First-principles data

(001)-oriented Ag4 Au3 Mg2 surface [C2/m], 8.1 Å film by LDA → surface energy 1.7 J/m2